Simulation summary

SG4 predicts that WSiC2 (Pmn2_1) has a volume of 11.4 Å3/atom. DFT-HSE06 gives Ga4PAsSb2 (Pmm2) (-0.75% uniaxial strain along [010]) a volume of 25.0 Å3/atom.